Calculated properties

1. pristine monoclinic ZrO2(-111), surface Zr atom (bonded to 6 O and H; 0.9 Å below the adsorbate-free surface's top heavy atom) beside intact adsorbed SiH2(NEt2)2, surface coverage 0.75 nm⁻²: PBEsol ΔSCF on r2SCAN+rVV10 geometries (remark: its lab check passed, but had no case like this; less sure for a transition metal in a compound) XPS chemical shift of Zr 3d5/2 from the substrate component -0.31 eV